At the r2SCAN+rVV10 level, PbAs2S4 (R-3m) shows a direction-averaged hole mass mh (harmonic mean) of 0.503 m0, a G_Hill of 7.88 GPa, a Hill-averaged Young's modulus of 22.30 GPa, an elastic stiffness constant C11 of 72.70 GPa and an elastic stiffness constant C12 of 71.00 GPa. At the rVV10 level, C2N2S3 (Pnma) (at 6 GPa) shows a direction-averaged hole mass mh (harmonic mean) of 1.783 m0. According to r2SCAN+D3(BJ), C4H5N3Se5 (P-1) has a direction-averaged hole mass mh (harmonic mean) of 1.251 m0. At the rVV10 level, C8H16N2O8S2 (P-1) (under 6 GPa) (remark: doubtful: the cell isn't fully relaxed) shows a direction-averaged hole mass mh (harmonic mean) of 5.125 m0. At the GGA-PBEsol level, KAuCdTe2 (P2/c) shows a direction-averaged hole mass mh (harmonic mean) of 0.532 m0, a G_Hill of 4.23 GPa, a Hill-averaged Young's modulus of 11.66 GPa, a Poisson's ratio from the Hill-averaged bulk and shear moduli of 0.378 and a polycrystalline longitudinal sound velocity of 1.898 km/s. At the GGA-PBEsol level, Sr2PbS3 (Immm) shows a direction-averaged hole mass mh (harmonic mean) of 0.418 m0, a G_Hill of 31.90 GPa, a Hill-averaged Young's modulus of 80.32 GPa, a frequency of the highest optical mode at Γ in the computed cell of 228.1 cm-1, a Poisson's ratio from the Hill-averaged bulk and shear moduli of 0.259 and a polycrystalline longitudinal sound velocity of 4.418 km/s. At the rSCAN level, chalcopyrite LiAlTe2 (keeping the LiGaTe2 lattice) shows a direction-averaged hole mass mh (harmonic mean) of 0.465 m0. According to DFT-LDA, SnSiO4 (F-43m) (remark: doubtful) has a direction-averaged hole mass mh (harmonic mean) of 2.488 m0. According to r²SCAN, K2SrZn2Se3S (P-1) has a direction-averaged hole mass mh (harmonic mean) of 0.874 m0 and an energy relative to the ordered Cm structure of -11.18 meV atom⁻¹. According to r²SCAN, Na4Ta3NbO12 (Im-3m) (remark: doubtful) has a direction-averaged hole mass mh (harmonic mean) of 1.588 m0. At the rev-vdW-DF2 level, AuCuBi2O2S2 (P-4m2) (keeping the AgCuBi2O2S2 lattice) (remark: doubtful: the gap is so narrow that the bands may be inverted) shows a direction-averaged hole mass mh (harmonic mean) of 0.439 m0. According to SCAN, Cs2SI2Br4 (I4/mmm) (remark: doubtful) has a direction-averaged hole mass mh (harmonic mean) of 0.909 m0. According to r²SCAN, Li2MgCdN2 (R3m) has a direction-averaged hole mass mh (harmonic mean) of 0.550 m0. According to r²SCAN, In4GeP2Te (I-42m) has a direction-averaged hole mass mh (harmonic mean) of 0.074 m0, a G_Hill of 26.55 GPa, a Hill-averaged Young's modulus of 68.44 GPa, an elastic stiffness constant C11 of 77.16 GPa and an elastic stiffness constant C12 of 43.07 GPa. According to PBEsol+D3(BJ), BeGa2Te4 (I-4) ((001) biaxial strain, ε = +2%) (remark: doubtful: the result may have an error that comes from the set-up or the analysis) has a direction-averaged hole mass mh (harmonic mean) of 0.270 m0. According to r2SCAN+D3(BJ), SeOF2 (Pca2_1) has a direction-averaged hole mass mh (harmonic mean) of 1.614 m0.